DFT results

At the RPBE//rev-vdW-DF2 level, SiCH₃* on Co/Si-terminated CoSi₂(110) (remark: the same calculation in rev-vdW-DF2 missed its lab check) shows a formation energy relative to CH₄(g), SiH₄(g) and H₂(g) of -0.29 eV.

At the HSE06 ΔSCF on r2SCAN+rVV10 geometries level, an O atom (in C5H7O2; bonded to C, and to In of the surface; one of 2 alike) of reacted acetylacetone (enol) (split into C5H7O2 (on In) and H (on O)) on bare bixbyite In2O3(111) (coverage 0.56 per nm²) (remark: not checked against measurements; other products may be lower) shows an O 1s core-electron binding energy (CEBE) shift referenced to O attached to C in an isolated Hacac molecule of -0.50 eV.

At the transition-state theory on rev-vdW-DF2//r2SCAN+rVV10 level, the etch step (*Ge)3GeF + HCl(g) → (*Ge)2GeClF + *GeH (HCl breaking the Ge-Ge back bond) on H-Ge(111) surface with each top Ge atom singly terminated (cell area 1.25 nm²) (remark: r2SCAN+rVV10 missed its lab check on barriers) shows a log₁₀ of the barrier-crossing rate (s⁻¹ per free site) from the gas phase at 25 °C and 1 Torr of -20.1, a log₁₀ of the barrier-crossing rate (s⁻¹ per free site) from the gas phase at 250 °C and 1 Torr of -10.2, a log₁₀ of the barrier-crossing rate (s⁻¹ per free site) from the gas phase at 600 °C and 1 Torr of -4.8, a decadic logarithm of the barrier-crossing rate constant in s⁻¹ from the adsorbed state at 25 °C of -15.3, a decadic logarithm of the barrier-crossing rate constant in s⁻¹ from the adsorbed state at 250 °C of -3.5 and a decadic logarithm of the barrier-crossing rate constant in s⁻¹ from the adsorbed state at 600 °C of 2.8.

According to r2SCAN ΔSCF on r2SCAN+rVV10 geometries, a C atom (in C2H7HfO3Zn; bonded to 2 H, C and Zn) of the adsorbed product of the step Hf-O-H* + ZnEt2 → Hf-O-ZnEt* + C2H6 (earlier: HfCl4 binds at O-H and loses Cl as HCl, then H2O replaces the grafted group's Cl with OH, releasing HCl (three times)) on α-cristobalite SiO2(101) with 4.9 single silanols per nm² (coverage 0.61 per nm²) (remark: not checked against measurements; the product may have lower forms) has a core-level C 1s binding-energy shift (relative to C bonded to 2 H, C and Zn in gaseous ZnEt2) of 0.07 eV, an initial-state part of the C 1s shift (relative to C bonded to 2 H, C and Zn in gaseous ZnEt2) of 0.72 eV and a final-state (screening) part of the C 1s shift (relative to C bonded to 2 H, C and Zn in gaseous ZnEt2) of -0.65 eV.

At the B3LYP-D4/C-PCM level, the fourth transition state in the aqueous cleavage of the Si-O bond of Si(OSiH3)2F-OSiH3 (a cluster model of SiO2) by water (3 further explicit waters, in pure water, associative path; at this point: Si-O breaks) shows a distance between the central Si and the leaving O of 2.281 Å and a magnitude of the imaginary wavenumber of 127 cm^-1.

At the DD-PBE0 level, interstitial O₂ in amorphous In-Ga-O (In:Ga = 3:1) (located by a void, where at net charge 0 it sits as triplet molecular O₂, one end forming a 2.64 Å In–O bond and the other O free of metal bonds) (remark: a learned potential made the glass; not checked against measurements, and a related check on crystals missed; one site in one model) shows a (0/2−) level's depth below the conduction band minimum of 0.67 eV, a (0/−) level's depth below the conduction band minimum of 0.84 eV and a (−/2−) level's depth below the conduction band minimum of 0.51 eV.

According to harmonic transition-state theory on RPBE//rev-vdW-DF2, the reaction Al(CH3CH(CH2)CH3)2(N(CH3)2)* → Al(CH3CH(CH2)CH3)(N(CH3)2)* + CH3CH(CH2)CH3* on Al-terminated Al3Ti(110) has a log10(k1/s⁻¹), forward step, T = 200 °C of 10.7, a log10(k1/s⁻¹), forward step, T = 300 °C of 11.0, a log10(k1/s⁻¹), forward step, T = 400 °C of 11.2, a 300 °C reverse rate constant per site at unit coverages, log10(k/s⁻¹) of 5.4 and a log10 of the reactive sticking coefficient at 300 °C of -7.1.

According to optB88-vdW//rev-vdW-DF2, the reaction Ru(PhEt)(chd)* → Ru(chd)* + PhEt* on Ru(0001) precovered with 10.1 H per nm² (1.59 nm² cell, PhEt: ethylbenzene, chd: 1,3-cyclohexadiene) (remark: the same calculation in rev-vdW-DF2 missed its lab check on clean surfaces' barriers; the search may have missed a lower arrangement of the layer; the path may rise further; only an estimate, as no saddle converged) has an ETS − EIS, with the adsorbed reactant as initial state of 1.28 eV.

According to r2SCAN+rVV10, Ti on W's site beside O on Se's site in free-standing monolayer 2H-WSe2 (remark: not checked against measurements) has a binding energy for neutral pair from neutral constituents (positive means attraction) of 0.34 eV.

According to LDA on r2SCAN+rVV10 geometries, a shorted capacitor of polar (Pca21) Hf0.5Zr0.5O2 (001) on Ti-ended TiN(111) and under W(110) (8 cation planes thick, ordered alloy, rock-salt TiN and bcc W strained to fit the film, abrupt single-domain model, polarization counted from cubic fluorite) (remark: not checked against measurements; such voltages were far off in lab checks, mostly with the wrong sign) has a built-in voltage Vbi (top minus bottom electron barrier, D = 0) of 0.67 V.

At the DD-RSH-CAM level, the Be_Zn defect in ZnO (remark: the host's gap may be too wide) shows a (2+/0) level relative to the valence band maximum of 0.54 eV and a (2+/0) level's depth below the conduction band minimum of 3.40 eV.

According to r2SCAN+rVV10, Fe-doped polar orthorhombic ZrO₂ (Pca2₁) with Fe on 6.25% of cation sites and charge-compensating vacancies on 1.56% of O sites (zero stress, one Zr₃₀Fe₂O₆₃ special quasirandom structure (SQS)) has an average Bader charge per Fe atom of 1.88 e, an average Bader charge per Zr atom of 2.69 e and an average Bader charge per O atom of -1.34 e.

At the a collision-limit estimate on ωB97M-V//PBE0-D3(BJ) level, the gas-phase reaction AsPh3 → AsPh2 + Ph (remark: not checked against measurements) shows a log10 of an upper bound on the high-pressure rate constant in s⁻¹ at 200 °C of -13.6, a log10 of an upper bound on the high-pressure rate constant in s⁻¹ at 300 °C of -7.6 and a log10 of an upper bound on the high-pressure rate constant in s⁻¹ at 400 °C of -3.4.

At the r2SCAN+rVV10 level, the reaction Mg(NMe2)2* → Mg vacancy + Mg(NMe2)2(g) at a top Mg atom (originally bonded to 5 F) on MgF₂ (110) (1.58 nm² supercell) (remark: not checked against measurements; a state may be metastable) shows an energy to desorb the etch product of 3.78 eV.

At the DFT (r2SCAN) level, wurtzite-type Al₀.₇₅Sc₀.₂₅N with magnesium substituted on 4.17% and zirconium on 4.17% of the cation sites (zero pressure, one Al₃₂Sc₁₂Zr₂Mg₂N₄₈ SQS, single-domain state) (remark: not checked against measurements) shows an elastic stiffness constant C11 of 311 GPa, an elastic stiffness constant C12 of 143 GPa, an elastic stiffness constant C13 of 128 GPa, an elastic stiffness constant C33 of 227 GPa and an elastic stiffness constant C44 of 100 GPa.

According to LAK on r2SCAN geometries, a Ga atom (neighbours O at 1.87, 1.89 and 1.91 Å; nearest metal Zn at 3.18 Å; 1.8 Å from the defect) with the most spin in its sphere at an O vacancy (charge +1; the missing O was bonded to 1 In, 1 Ga and 1 Zn; nearest metals Ga at 1.8 Å, Zn at 2.1 Å, In at 2.4 Å, Zn at 3.3 Å and Zn at 3.8 Å) in amorphous multicomponent oxide with In, Ga and Zn cations in a mole ratio of 5:1:6 (remark: a learned potential made the glass; it may ionize in a larger cell; this form is never the stable one in HSE06) has a s-orbital spin population in the atom's PAW sphere of 0.122 electrons, a p-orbital spin population in the atom's PAW sphere of 0.096 electrons and a spin-up minus spin-down d occupation in the atom's PAW sphere of 0.008 electrons.

At the r2SCAN+rVV10 level, a surface Ti atom (bonded to 5 N, and to O of the adsorbate; 0.1 Å below the adsorbate-free surface's top heavy atom) beside intact adsorbed H2O2 on bare, unpassivated (100) TiN (at a coverage of 0.86/nm²) (remark: at best metastable, as a reacted form is lower) shows a minimum bond distance r_min(Ti–N) of 2.05 Å, a maximum bond distance r_max(Ti–N) of 2.16 Å and a Ti–O(ads) bond length of 2.26 Å.

At the r2SCAN+rVV10 level, a pseudomorphic W overlayer on Ag(110) (3 atomic layers thick) shows a WF of 4.40 eV, a d_min(first layer–Ag_sub) of 2.97 Å, a net Bader charge per atom of the first layer of 0.25 e, an absolute Hirshfeld spin moment per atom of the top layer of 0.00 Bohr magnetons and a first moment of the top layer's d-projected DOS relative to EF of 0.10 eV.

At the r2SCAN-D4/SMD//B3LYP-D4 with 12 explicit outer waters level, the aqueous half-reaction [Cu(H2PO4)(H2O)4]⁺ + e⁻ ⇌ [Cu(H2PO4)(H2O)2] + 2 H2O (ligand, in any protonation state: phosphate) (remark: the method's mean absolute error on like measurements is 0.30 V) shows a standard reduction potential vs. SHE of 0.08 V.

At the CCSD(T)//PBE0-D3(BJ) level, the gas-phase reaction WBr6 + H2O → WBr5(OH) + HBr (remark: not checked against measurements) shows a 298 K reaction enthalpy of -8.0 kJ/mol.

At the rev-vdW-DF2 level, the step in which adsorbed RhCl(PF₃)₂ and adsorbed AlCl₃ react to give adsorbed Rh(PF₃)₂ and adsorbed AlCl₄ on Al/Rh-terminated RhAl(110) (remark: this method puts whole depositions too far uphill) shows a surface reaction energy ΔE, each adsorbate in its own cell of -0.44 eV.

According to HSE06 on r2SCAN geometries, a Zn atom (bonded to 4 O at 1.87 to 2.04 Å) in a-InGaZnO₄ obtained at a quenching rate of 3 K ps⁻¹ (defect-free, melt-quenched sample 5) (remark: such values missed their lab check; a learned potential made the glass) has a C_Q (e²qQ/h) of ⁶⁷Zn of -22.6 MHz.

At the DFT (r2SCAN) level, a Si dangling bond (backed by three Si) near the interface of Hf0.5Zr0.5O2/SiO2 on Si(001) (0.7 Å into the Si from interface 4, the lower (001) face of Si against SiO2) (remark: one site in one model; shallow levels aren't counted) shows an equilibrium charge state at EF = E_VBM of Si of 0.00 e and a stable charge state with the Fermi level at the conduction band minimum of Si of -1 e.

According to HSE06 on r2SCAN geometries, a Zn atom (bonded to 4 O; 3.56 Å from the defect) at an O vacancy holding one H (charge -1; as H on metal; the missing O was bonded to 1 Ga and 2 Zn; nearest metals Zn at 1.6 Å, Zn at 1.7 Å, Zn at 2.1 Å, Zn at 2.2 Å and Zn at 3.3 Å) in amorphous multicomponent oxide with In, Ga and Zn cations in a mole ratio of 1:1:4 (remark: such values missed their lab check; a learned potential made the glass; it may ionize in a larger cell; metals trap two of the electrons, and in HSE06 such forms are almost never as stable as charge +1; includes a lasting rearrangement of the glass) has a C_Q (e²qQ/h) of ⁶⁷Zn of 14.3 MHz.

According to LAK on r2SCAN geometries, an O atom (neighbours Ga at 1.87 Å (which has 4 O), Ga at 1.91 Å (5 O), Ga at 1.92 Å (5 O); 2.34 Å from the defect) at interstitial H (charge 0; as H on metal; nearest metals Zn at 1.7 Å, Zn at 2.6 Å, Ga at 2.9 Å, Ga at 3.2 Å and Zn at 3.3 Å) in amorphous multicomponent oxide with In, Ga and Zn cations in a mole ratio of 1:2:1 (remark: a learned potential made the glass; the structure isn't a minimum in HSE06; this form is never the stable one in HSE06) has a s-orbital spin population in the atom's PAW sphere of 0.004 electrons and a p-orbital spin population in the atom's PAW sphere of 0.049 electrons.

According to r2SCAN-D4//ωB97X-D3(BJ), the gas-phase reaction e + CoBr(CO)₂ → CO⁺ + CoBr(CO) + 2e (remark: not checked against measurements) has a thermochemical onset at 0 K of 15.12 eV.

According to RPBE, hexagonal SiC in P6₃mc, No. 186 (4H polytype, [21̄1̄0] uniaxial tension, all other stress components zero) (remark: not checked against measurements) has a nominal tensile strain at the stress maximum of 27.5 %.

According to r2SCAN ΔSCF on r2SCAN+rVV10 geometries, a C atom (bonded to 3 F and C; C-F 1.34 to 1.35 Å, C-C 1.53 Å) of intact adsorbed hexafluoroacetylacetone (enol) on uncovered (111) face of iridium (at a coverage of 0.98/nm²) (remark: not checked against measurements) has a core-level C 1s binding-energy shift (relative to C bonded to 3 F and C in gaseous Hhfac, 1.32, 1.34, 1.35 and 1.54 Å from its heavy neighbours, after adding the adsorbate-free surface's work function) of -2.27 eV, an initial-state part of the C 1s shift (relative to C bonded to 3 F and C in gaseous Hhfac, 1.32, 1.34, 1.35 and 1.54 Å from its heavy neighbours, after adding the adsorbate-free surface's work function) of -0.12 eV and a final-state (screening) part of the C 1s shift (relative to C bonded to 3 F and C in gaseous Hhfac, 1.32, 1.34, 1.35 and 1.54 Å from its heavy neighbours, after adding the adsorbate-free surface's work function) of -2.15 eV.

At the LAK on r2SCAN geometries level, a Ga atom (with a share of the trapped electrons; neighbours O at 1.86, 1.92 and 1.94 Å; nearest metal Ga at 2.41 Å; 2.48 Å from the defect) at interstitial H (charge -1; as a hydroxyl; nearest metals Ga at 2.5 Å, Ga at 2.6 Å, Ga at 2.6 Å, Ga at 2.7 Å and Ga at 3.0 Å) in a-Ga₂O₃ (remark: such values missed their lab check; a learned potential made the glass; metals trap two of the electrons, and in HSE06 such forms are almost never as stable as charge +1; the sign means little, as η is near 1) shows a nuclear quadrupole coupling constant C_Q of ⁷¹Ga of 29.9 MHz and an electric field gradient asymmetry parameter of 0.92.

According to LC-ωPBE, a Si dangling bond back-bonded to three Si atoms near the HfSiO₄/Si(001) interface (0.5 Å into the Si from interface 2, the lower (001) face of Si against HfSiO4, total charge 0, reaction: Si• + H2 → Si-H + H) (remark: one path at one site in one model; the released atom ends up bonded, not free; an end point may not be fully relaxed; more than one step, with one saddle converged; the same calculation in HSE06 missed its lab check) has an ETS relative to neutral DB + H₂(g) of 1.18 eV.

According to RPBE//rev-vdW-DF2, the bond scission of adsorbed CCCCC that gives CCC* and C2* on the Si-terminated (101̄2) surface of TaSi₂ (remark: the surface itself rearranges) has an ETS − EIS, with the adsorbed reactant as initial state of 0.98 eV.

At the transition-state theory on HSE06-D3(BJ)//r2SCAN+rVV10 level, the reaction N-H* + LaCp3 → N-La(C5H5)2* + CpH (LaCp3 = tris(cyclopentadienyl)lanthanum) on amorphous Si₃N₄ surface with 4.3 NH₂ nm⁻² and 4.3 NH nm⁻² (1.16 nm² periodic slab, gas held at 10 Pa) (remark: not checked against measurements; its edge-sharing tetrahedra may be unusually reactive; one patch of a glass that a learned potential made; the slab has a lower form) shows an activation energy from the local Arrhenius slope for gaseous product desorption at 250 °C of 0.43 eV and a base-10 logarithm of the product desorption rate constant in s⁻¹ at 250 °C of 12.3.